Computed values

MgHg4S2Se3 in R3m; HSE06; computed band gap 0.3 eV
TaRuNiPt in No. 47; BEEF-vdW (remark: without LO-TO splitting); highest zone-center phonon 218 cm⁻¹
IrRuZnGa in F-43m; OFR2; density of states within about 0.2 eV of the Fermi level 0.937 states/eV per atom; mean Fermi velocity 4.320 10⁵ m/s
La$_{5}$Sb$_{3}$ in No. 193; SevenNet-0 (machine-learned potential); volume 33 Å³ per atom